tetragonal Ag$_2$ZnGeTe$_4$ (space group I$\bar{4}$2m)
functional: r2SCAN+rVV10
Ge 4p orbital occupancy per atom: 2.4
Te 5s orbital occupancy per atom: 1.8
barycentre of the filled part of the Te 5s band referenced to the Fermi energy: -11.61 eV
Te 5p orbital occupancy per atom: 4.6
barycentre of the filled part of the Te 5p band referenced to the Fermi energy: -3.00 eV

Fr3IO5 (space group Cmcm)
functional: r2SCAN
I 5p orbital occupancy per atom: 1.6
occupied I 5p band centre relative to the VBM: -5.39 eV
O 2p orbital occupancy per atom: 5.1
occupied O 2p band centre relative to the VBM: -1.96 eV

Bi2AsP (space group R3m)
functional: r2SCAN+rVV10
Bi 6s orbital occupancy per atom: 1.9
barycentre of the filled part of the Bi 6s band referenced to the Fermi energy: -11.13 eV
Bi 6p orbital occupancy per atom: 2.7
barycentre of the filled part of the Bi 6p band referenced to the Fermi energy: -3.80 eV
As 4s orbital occupancy per atom: 1.8
barycentre of the filled part of the As 4s band referenced to the Fermi energy: -10.90 eV

C13H9BrF3N (space group P21/m)
functional: r2SCAN+rVV10
C 2p orbital occupancy per atom: 2.7
occupied C 2p band centre relative to the VBM: -4.81 eV
H 1s orbital occupancy per atom: 0.7
occupied H 1s band centre relative to the VBM: -5.10 eV
N 2p orbital occupancy per atom: 3.5
occupied N 2p band centre relative to the VBM: -3.22 eV

orthorhombic Rb$_2$BePo$_2$ (space group Ibam)
functional: r2SCAN+rVV10
Rb 4p orbital occupancy per atom: 6.0
occupied Rb 4p band centre relative to the VBM: -11.26 eV
Po 6p orbital occupancy per atom: 4.7
occupied Po 6p band centre relative to the VBM: -1.33 eV

SrSnS2F (space group P4/nmm)
functional: r2SCAN
Sn 5s orbital occupancy per atom: 1.5
barycentre of the filled part of the Sn 5s band referenced to the Fermi energy: -6.65 eV
Sn 5p orbital occupancy per atom: 1.4
barycentre of the filled part of the Sn 5p band referenced to the Fermi energy: -3.55 eV
S 3p orbital occupancy per atom: 4.8
barycentre of the filled part of the S 3p band referenced to the Fermi energy: -2.52 eV

hexagonal Sc$_3$Pt$_2$AuIn$_3$ (space group P$\bar{6}$2m)
functional: r2SCAN
In 5s orbital occupancy per atom: 1.2
barycentre of the filled part of the In 5s band referenced to the Fermi energy: -6.12 eV
In 5p orbital occupancy per atom: 2.5
barycentre of the filled part of the In 5p band referenced to the Fermi energy: -2.94 eV

Ta3Nb3Ir2 (space group R32)
functional: r2SCAN
Ta 5d orbital occupancy per atom: 3.9
barycentre of the filled part of the Ta 5d band referenced to the Fermi energy: -2.57 eV
Nb 4d orbital occupancy per atom: 4.3
barycentre of the filled part of the Nb 4d band referenced to the Fermi energy: -2.54 eV
Ir 5d orbital occupancy per atom: 7.8
barycentre of the filled part of the Ir 5d band referenced to the Fermi energy: -3.67 eV